DFT results

According to r2SCAN+rVV10, a film of orthorhombic SrTa2O6 (001) on cubic Si (110) has an ideal work of separation (W_sep) of 1.34 J/m2, a d_min (film–substrate) of 1.75 Å and an interface dipole (ID) of -1.99 eV.